| crystal | symmetry | functional | net magnetic moment [μB per atom] |
|---|---|---|---|
| tetragonal YCdSn | I4/mmm | r2SCAN | 0.00 |
| tetragonal LuIr2B2 | I4/mmm | PBEsol | 0.00 |